Computed values

Task: estimate the LAK on r2SCAN geometries result for 4H-SiC:Mg (P63mc, [Mg] = 1.3×10²¹ cm⁻³, 2.78% of Si sites) (periodic neutral impurity centers of 3m symmetry, pseudo-cubic site with a first shell of 4 C, pristine r2SCAN lattice vectors, non-SOC calculation) (remark: not checked against measurements; another form is close in energy, and other methods may prefer it; the valence band edge is ill-defined).
Answer: computed mean in-gap impurity-band position ⟨E_IB⟩ − E_VBM (minority spin) 0.54 eV, computed offset from the valence band maximum to the lower edge of the minority-spin in-gap dopant band 0.27 eV, computed top of the spin-down (minority) in-gap impurity band, referenced to the valence band top 0.77 eV, occupied fraction of the minority-spin impurity band in the gap 2 %, Mg character of the minority-spin in-gap impurity band 5 % and total projected weight on Mg's neighbors of the in-gap impurity states in the minority spin channel 47 %

Task: estimate the LAK on r2SCAN+rVV10 geometries result for N-substituted 2H-MoTe₂ (P63/mmc, 1.56% of Te replaced, N_N = 4.1×10²⁰ cm⁻³) (bulk layered compound, periodic impurities in the neutral charge state, lattice vectors from r2SCAN+rVV10 before doping, SOC off) (remark: not checked against measurements; the valence band edge is ill-defined).
Answer: computed mean in-gap impurity-band position ⟨E_IB⟩ − E_VBM (minority spin) 0.35 eV, computed offset from the valence band maximum to the lower edge of the minority-spin in-gap dopant band 0.33 eV, computed top of the spin-down (minority) in-gap impurity band, referenced to the valence band top 0.36 eV, occupied fraction of the minority-spin impurity band in the gap 1 %, N character of the minority-spin in-gap impurity band 8 % and total projected weight on N's neighbors of the in-gap impurity states in the minority spin channel 12 %